Calculations on Al2C3Th2(210) in Pnnm, no. 58 with r²SCAN yield an E_vac − EF of 3.18 eV.
With HSE06+D3, we obtain for As2Bi4S3 in P-3m1, no. 164 (elements: As and S) a lowest As–S antisite pair formation energy of -0.05 eV.
With r²SCAN, we obtain for In3Rh2Sc3 in P-62m, no. 189 an elongation of the equilibrium crystal habit of 1, a Wulff shape flatness of 1.05, an area fraction of the dominant facet family in the Wulff shape of 58 %, a surface energy weighted by Wulff facet area fractions of 1.22 J/m^2, a 5 nm particle formation energy of -0.567 eV per atom and a sphericity (Wulff construction) of 0.95.
Calculations on interstitial He in SrAg9Ga2 in I41/amd with r²SCAN yield a binding energy for single-He insertion of -1.40 eV, an effective volume of one added helium atom of 10.8 Å3 and a net spin moment change of the simulation cell after inserting one helium atom of 0.00 Bohr magnetons.
Calculations on Bi2Ge2S5 in P-3m1, no. 164 with r²SCAN+rVV10 yield a bulk elastic modulus of 42 GPa.
With r²SCAN, we obtain for Y3GaO in Cmcm an elongation of the equilibrium crystal habit of 1.08, a Wulff shape flatness of 1.02, an area fraction of the dominant facet family in the Wulff shape of 17 %, a surface energy weighted by Wulff facet area fractions of 1.132 J/m^2, a 5 nm particle formation energy of -1.395 eV per atom and a sphericity (Wulff construction) of 0.96.
With r²SCAN+rVV10, we obtain for K2Pb2Te3 in Pnma, no. 62 a modulus of elasticity in shear of 11 GPa and an elastic modulus of 27 GPa.
Calculations on hexagonal close-packed Ru(0001) (sites: 2) with RPA, on RPBE's structures yield an E_ads^RPA(CO) of -1.54 eV.
With r²SCAN, we obtain for SeSnY2(100) in I4_1/amd, no. 141 (remark: on (100), next to Sn and Y) a DFT-r2SCAN reaction barrier for H2 dissociation from the adsorbed molecular precursor of 0.91 eV, a kinetic barrier to dissociative adsorption of H2 gas with the r2SCAN meta-GGA of 0.709 eV, an EFS(H2 dissociation, adjacent fragments, r²SCAN) of 0.52 eV and a r2SCAN transition-state energy for H2 dissociation of 0.71 eV.
Calculations on Nd2N in R-3m with r²SCAN+rVV10 (remark: 4f levels left out) yield a calculated band gap of 0.00 eV.
Calculations on Ga at an interstitial site in Ag2GeHgSe2Te2 in C2, no. 5 with the study of a defect (r²SCAN+rVV10, against HSE06's band edges) yield an energy of formation of the defect with the Fermi energy at the gap centre, in the growth limit that favours it of 1.85 eV and an interstitial E_f at EF = Eg/2 (elemental chemical potential) of 0.61 eV.
With r²SCAN+rVV10, we obtain for In3Pb3Tb2 in Pmmm, no. 47 a surface energy weighted by Wulff facet area fractions of 0.74 J/m^2, a Wulff shape flatness of 1.02, an elongation of the equilibrium crystal habit of 1 and a 5 nm particle formation energy of -0.321 eV per atom.
With r²SCAN, we obtain for Ba2F10Mg3(100) in C2/m, no. 12 an adsorption energy of CO calculated with this run's functional of -0.245 eV and a CO bond length after adsorption of 1.125 Å.
In the lab, PdSe2 (orthorhombic, Pbca) shows a band gap of 0.4 eV (polycrystal, thermal gap, p-type). With RPBE, we obtain for monoclinic PdSe2 (compare: elements) a DFT-RPBE band gap energy Eg of 0.09 eV.
Calculations on BiIr6O36Y17(120) in P1, no. 1 with r²SCAN (remark: may be polar) yield a surface energy per unit area of 1.48 J/m^2.
With r²SCAN+rVV10, for its lowest face, we obtain for CuSn2Sr in Cmcm, no. 63 a specific surface energy of 0.77 J/m^2 and a work function Φ of 3.73 eV.
Calculations on As3Ge3K in Pbam, no. 55 with HSE06 yield a calculated minimum direct energy gap of 1.73 eV and a calculated band gap in the presence of spin-orbit coupling of 1.68 eV.
With r²SCAN, we obtain for AuLa3Si3 in Imm2, no. 44 a lowest antisite pair formation energy of -0.64 eV.
Calculations on Ca3Nb2O8 in R-3m with r²SCAN yield a mean atomic volume of 15.0 Å3/atom.
With r²SCAN, we obtain for the (100) surface of Ca6TiO8 in Fm-3m (remark: from the mean of two faces 0.4 eV apart) a depth of the valence band maximum below the vacuum level in semilocal DFT of 4.89 eV and an electron affinity χ from a semilocal functional of 0.91 eV.
Calculations on Sc4In2O9 in P-3c1 with HSE06 yield a calculated minimum direct energy gap of 5.47 eV, a calculated band gap in the presence of spin-orbit coupling of 5.46 eV, a mass per unit volume of 5.11 g/cm^3 and an energy relative to competing phases of 46 meV atom⁻¹.
Calculations on AlGeSe in R-3m with r²SCAN+D4 yield an energy barrier for interlayer sliding of 1.21 meV/Å^2.
With r²SCAN+rVV10, we obtain for Dy2InTe in Cmcm a mean atomic volume of 27.9 Å3/atom.
Calculations on Mg at an interstitial site in wurtzite InSb in P6_3mc, no. 186 with the study of a defect (r²SCAN+rVV10, against HSE06's band edges) yield an energy of formation of the defect with the Fermi energy at the gap centre, in the growth limit that favours it of 1.12 eV and an interstitial E_f at EF = Eg/2 (elemental chemical potential) of 0.55 eV.
Calculations on NbRu6Ga5 in Cmmm with r²SCAN yield a formation energy per atom of -0.44 eV per atom.
With r²SCAN, we obtain for a neutral O vacancy in Zn4Sn4O11 in P1 (O-rich) a formation energy E_f of 2.90 eV.
With r²SCAN+rVV10, we obtain for CsSbTe2 in R-3m, no. 166 a formation energy per atom of -0.62 eV per atom.
Calculations on GaGe2Li5O8(101) in P2_1, no. 4 with r²SCAN (remark: perhaps lowered by a distortion) yield a surface energy per unit area of 1.05 J/m^2.
Calculations on AsBeGeP in Cc, no. 9 with r²SCAN+rVV10 yield a net spin moment of 0.00 μ_B/atom.
With r²SCAN+U, we obtain for Sr2CoSi2O7 in P-421m a mass per unit volume of 4.01 g/cm^3 and an energy relative to competing phases of -17 meV atom⁻¹.
Calculations on spinel ZnGa2O4 in Fd-3m with evGW0 yield a calculated band gap of 5.27 eV.
With BEEF-vdW, on RPBE's structures, we obtain for AlAu2Hf(110) in Fm-3m, no. 225 a H adsorption energy (BEEF-vdW) of -0.20 eV, a CO adsorption energy (BEEF-vdW) of -1.54 eV and a BEEF-vdW adsorption energy of H relative to that of CO of 1.33 eV.